Simulation summary

crystal  symmetry  case  method  remark  result
C₆H₁₂Cl₄N₂O₂Sn  P1̄  recoil-free γ-ray resonance absorption by tin-119  r2SCAN+rVV10  -  isomer shift against CaSnO3 or SnO2 (Sn) 1.14 mm/s; quadrupole splitting (Sn) 2.33 mm/s; field gradient Vzz (Sn) -27.7 ×10²¹ V/m²; field gradient's asymmetry (Sn) 0.31
NaSrBeF₅  C2/c  -  r2SCAN shifted to the HSE06 gap  -  refractive index at 589 nm (along c) 1.38; refractive index at 589 nm (perpendicular to the bc plane) 1.39; refractive index at 589 nm (along b) 1.40
NbNi₄Al₅  P4/mmm  -  r2SCAN  metallic, and in good metals electrons carry most of the heat  electronic thermal conductivity by Wiedemann Franz at 300 K 61 W/(m K); bulk over shear modulus 1.90; longitudinal sound speed 6.94 km/s; transverse sound speed 3.86 km/s; mean sound speed 4.30 km/s; Debye temperature 548 K; minimum lattice thermal conductivity 1.5 W/(m K)
LaNiCuIn₅  Imm2  -  r2SCAN  metallic, and in good metals electrons carry most of the heat  bulk over shear modulus 2.19; longitudinal sound speed 3.91 km/s; transverse sound speed 2.09 km/s; mean sound speed 2.33 km/s; Debye temperature 248 K; minimum lattice thermal conductivity 0.58 W/(m K)